{"compound": "tetragonal ZrPt5Sb", "space_group": "No. 123", "system": "scandium atom occupying a zirconium lattice site, substituted fraction x = 1/4", "method": "HSE06", "ΔE_sub [eV]": -0.46}
{"compound": "NbV4Mn5", "space_group": "P4/mmm", "method": "r²SCAN+rVV10", "remark": "doubtful: it includes the strain energy of another functional's geometry", "E_form [eV/atom]": -0.13}
{"compound": "tetragonal Ti3MoRu2", "space_group": "No. 123", "system": "iron atom occupying a ruthenium lattice site, substituted fraction x = 1/8", "method": "r2SCAN", "electronic density of states near the Fermi level (within about 0.4 eV) [states/eV per atom]": 0.656}
{"compound": "monoclinic CsAuClF2", "space_group": "No. 12", "system": "(010) slab, 9.8 Å thick film", "method": "PBEsol", "ionization potential [eV]": 6.14}
{"compound": "MoSi2-type Ti2Pd", "space_group": "No. 139", "system": "molybdenum atom occupying a palladium lattice site, substituted fraction x = 1/9", "method": "r2SCAN", "electronic density of states near the Fermi level (within about 0.4 eV) [states/eV per atom]": 0.737}
{"compound": "rhombohedral MoAl5", "space_group": "No. 167", "system": "nickel atom occupying an aluminum lattice site (next to 9 Al and 3 Mo), substituted fraction x = 1/40", "method": "r²SCAN+rVV10", "remark": "doubtful", "ΔE_sub [eV]": -0.20}
{"compound": "Sr2NiZn3Ga4", "space_group": "C222", "system": "Pb substituting for Ga (site 1 of 3), 1 in 12", "method": "WC", "electronic density of states near the Fermi level (within about 0.4 eV) [states/eV per atom]": 0.471}
{"compound": "monoclinic La2PtGa", "space_group": "No. 11", "method": "PET-MAD-S 1.6 (machine-learned potential)", "average volume per atom [Å^3/atom]": 26.7}